ZrPb2S3Se3 (P3m1, trigonal) | rVV10 | density of states within about 0.2 eV of the Fermi energy 0.456 states/eV per atom
ZnGa2Te4 (P-42m) | DFT-PBEsol | lowest q = 0 optical phonon frequency ν_opt (minus sign if imaginary) 52.67 cm^-1
PbSi3 (C2/m) | PET-OMAD-S (machine-learned potential) | E_form 0.29 eV atom⁻¹
BeCd2SSe2 (P3m1, trigonal) | DFT (LDA) | E_form -0.41 eV atom⁻¹
B3N2P (I-4m2, tetragonal) | GFN1-xTB (tight binding) (remark: without LO-TO splitting) | top zone-centre optical mode 989 cm^-1
K3BrI2 (P-3m1, trigonal) | PBEsol+D3(BJ) | E_form -1.88 eV atom⁻¹
VMoSi3Ge (Cm, monoclinic), biaxial ε∥ = +4.5%, (100) plane | PET-MAD-S 1.6 (machine-learned potential) | total energy per atom referenced to zero strain 60.25 meV atom⁻¹ | mean in-plane stress (negative in compression) 15.17 GPa
AlBP2 (P3m1, trigonal), +1% uniaxial deformation along [1-100] | DFT-PBEsol | V/N 15.9 Å^3/atom